Simulation summary

Crystal & Case & Method & Remark & Result \\
\hline
gaseous CdF⁻ & singlet, anion of: cadmium monofluoride & ωB97X-D3(BJ) & - & net Hirshfeld charge on the Cd atom -0.39 e; net Hirshfeld charge on the F atom -0.61 e \\
gaseous CdO & name: cadmium monoxide & ωB97X-D3(BJ) & the neutral has a lower form & net Hirshfeld charge on the Cd atom 0.37 e; net Hirshfeld charge on the O atom -0.37 e \\
gaseous CdI⁻ & singlet, anion of: cadmium monoiodide & ωB97X-D3(BJ) & - & net Hirshfeld charge on the Cd atom -0.29 e; net Hirshfeld charge on the I atom -0.71 e \\
gaseous CdF⁺ & singlet, cation of: cadmium monofluoride & ωB97X-D3(BJ) & - & net Hirshfeld charge on the Cd atom 1.27 e; net Hirshfeld charge on the F atom -0.27 e \\